DFT results

formula	symmetry	functional	n-type Fermi surface complexity factor Nv*K* from HSE06	HSE06 electron effective mass along the lightest direction [m_e]	maximum eigenvalue of the electron effective mass tensor at the HSE06 level [m_e]	smallest HSE06 direct gap between the first and second conduction bands near the band edge [eV]	assured Nv*K* for electrons (HSE06)	assured conduction-band density of states effective mass at the HSE06 level [m_e]
clausthalite (lead selenide)	-	hybrid DFT (HSE06)	3	0.07	0.07	1.57	3	0.15
GaSiS	R-3m	hybrid DFT (HSE06)	1	0.21	0.28	0.47	0.9	0.22